tetragonal TaAu [P4/mmm, tetragonal] | DFT (PBEsol) | lowest optical phonon frequency at Γ (imaginary shown as negative): 107.8 cm^-1